Q: What does GW (G0W0@HSE06) give for AlGaInN3 [Cc, no. 9]?
A: The onset energy of strong light absorption (abs. coeff. 10/μm) is 3.939 eV, the reflectivity at 589 nm is 15.26 %, the 589 nm refractive index is 2.282, the absorption index k at 589 nm is 0.000, the 193 nm refractive index is 2.726 and the absorption index k at 193 nm is 0.642.

Q: What does PBEsol give for Ga3Ni [P42/mnm, no. 136]?
A: The a-axis lattice constant is 6.175 Å, the lattice constant c is 6.576 Å, the crystal density is 7.096 g cm⁻³, the average nearest-neighbor distance ⟨dNN⟩ is 2.363 Å and the average bond length from Ni to its 9 closest atoms is 2.450 Å.

Q: What does r²SCAN+rVV10 give for an ultrathin sheet of SbScSe3 [R3m, no. 160] (1L)?
A: The formation enthalpy is -1.04 eV per atom.

Q: What does r²SCAN give for F6PdSb(001) [Fm-3m, no. 225] (d_slab = 4.2 Å) (remark: doubtful)?
A: The electronic DOS in a window of about ±0.2 eV centered on the Fermi energy is 0.557 states/eV per atom.

Q: What does rVV10 give for BrCl2Tl [Cm, no. 8] (remark: without LO-TO splitting)?
A: The highest Γ-point phonon frequency is 222 cm^-1.

Q: What does r²SCAN give for AlFe2W(110) [P4/mmm, no. 123] (d_slab = 16.1 Å)?
A: The computed VBM–CBM gap is 0.00 eV.

Q: What does PBEsol give for a neutral vacant palladium site in Mg2PdZn5 [I4/mmm, no. 139] (supercell size: 32 atoms, reference: pure elements)?
A: The defect formation energy is 1.77 eV.

Q: What does LDA give for IrMgTaZn(110) [F-43m, no. 216] (d_slab = 13.3 Å)?
A: The computed VBM–CBM gap is 0.00 eV.

Task: estimate the r²SCAN result for neutral zinc on the hafnium site (18-fold site) in Cu2Hf3Zn9 [C2/m, no. 12] (28 atoms/cell).
Answer: electronic DOS in a window of about ±0.4 eV centered on the Fermi energy 0.401 states/eV per atom

Task: estimate the r²SCAN+rVV10 result for Sc2Mn3Zn4 [Fmmm].
Answer: electronic DOS in a window of about ±0.4 eV centered on the Fermi energy 0.588 states/eV per atom

Q: What does r²SCAN+D3(BJ) give for a zinc atom occupying a gallium lattice site (site 2 of 8) in Ga8S3Se5 [P3m1, no. 156] (1 of 24 replaced)?
A: The a-axis lattice constant is 3.701 Å, the lattice constant c is 31.31 Å, the average bond length at the dopant site (4 nearest neighbors) is 2.371 Å and the per-atom volume change ΔV/V0 is -0.824 %.

Task: estimate the r²SCAN result for a tungsten atom occupying a molybdenum lattice site in Ir3Ge7-type molybdenum antimonide (16.7% W doping).
Answer: electronic DOS in a window of about ±0.4 eV centered on the Fermi energy 0.568 states/eV per atom

Task: estimate the r²SCAN result for AgAl2Ni(110) [P4/mmm, no. 123] (d_slab = 12.3 Å).
Answer: work function 4.59 eV

Q: What does PBEsol give for Cu2S3Si [Imm2, no. 44] (remark: without LO-TO splitting)?
A: The highest Γ-point phonon frequency is 546 cm^-1.

Task: estimate the PET-OMat-S (machine-learned potential) result for Co2Ga4IrNi [R-3m, no. 166].
Answer: lowest zone-center optical phonon frequency (negative if imaginary) 76.11 cm^-1

Task: estimate the r²SCAN+SOC result for a bismuth atom occupying a titanium lattice site (6-fold site) in N3Ti4Zn [P63/mmc, no. 194] (3.12% Bi doping).
Answer: electronic DOS in a window of about ±0.4 eV centered on the Fermi energy 0.456 states/eV per atom